formula	space group	system	observed	theory	remark	result
LiRhAl2	#166	(01-18) slab	-	r²SCAN	-	surface energy 1.29 J/m²
Mg12Cd5SnSe6S12	#8	-	-	HSEsol	-	formation energy -1.23 eV per atom
NdCuO3	#62	(130) slab	-	r²SCAN+U	may be polar	surface energy 1.26 J/m²
Y2HfGeN2	P63/mmc	-	-	r²SCAN	-	calculated band gap 0.00 eV
AlO(OH)	#160	-	AlO(OH) (boehmite, Cmcm): formation enthalpy -990.4 kJ/mol (298.15 K)	vdW-DF-cx	-	formation energy -2.38 eV per atom
TaWS	#129	-	-	r²SCAN	-	bulk modulus 75 GPa
SnOF2	Pnma	-	-	an optimally tuned hybrid (PBE-based)	-	tuned share of exact exchange at short range 28.1 %; spread of the Wannier function that it's tuned on 0.87 Å²
Sc10RuRhPd6CuHg	#99	-	-	r²SCAN	-	formation energy -0.77 eV per atom
Sc3GaAs4	#215	-	-	r²SCAN	-	shear modulus 12 GPa; Young's modulus 35 GPa
CsNiPtGe2	C2	-	-	r²SCAN	-	net magnetic moment 0.00 μB per atom
Fe13Cu2Si4	#166	-	-	r²SCAN	-	density 7.44 g/cm³; energy above competing phases 38 meV/atom; cohesive energy 4.72 eV/atom; states at Fermi level 0.55 per eV per atom
Pd3AuS4	#10	-	-	r²SCAN	-	volume 19.6 Å³ per atom